Calculated properties

Within r2SCAN+rVV10, Na2ZnSiSe4 (space group P4/nbm, No. 125) is found to have a theoretical band gap of 2.15 eV.